RhPd4Ni4, (100) film, about 8 Å thick (on the ordered crystal's own axes), with Au for the outermost Ni by hybrid DFT (HSE06) => calculated bandgap energy 0.00 eV
Ru$_3$CuAl$_4$ in P4/mmm by hybrid DFT (HSE06) => elastic stiffness constant C$_{33}$ 316.6 GPa, elastic stiffness constant C$_{44}$ 116.0 GPa, ν$_{VRH}$ 0.253
IrCo$_2$Pt in P4/nmm by MS-PBEl (remark: doubtful: it includes the strain energy of another functional's geometry) => formation enthalpy 0.02 eV atom⁻¹
P$_4$N$_6$O in Pnnm, (010) face, 3.4 Å thin film by DFT (r2SCAN) => E$_{vac}$ − E$_{CBM}$ 4.84 eV
SnSi$_2$GeSe$_8$ in C2 by DFT-PBEsol => K$_0$ 19 GPa
Pd$_2$Al in I4/mmm, (101) face, 14.1 Å thin film by DFT (r2SCAN) (remark: doubtful) => N(E) within ~0.2 eV of E$_F$ 0.342 states/eV per atom
NaMg$_2$InSe$_4$ in Ama2 by DFT-PBEsol => lowest photon energy hν with α ≥ 10 μm⁻¹ 2.662 eV, reflectivity R(λ = 589 nm) 20.86 %, n(589 nm) 2.659, 589 nm extinction coefficient 0.230, n(193 nm) 1.948, 193 nm extinction coefficient 1.632
CoPd$_2$ in Immm, (110) face, 10.9 Å thin film by rMS-RPBEl (remark: doubtful: it includes the strain energy of another functional's geometry) => specific surface energy 1.53 J m⁻²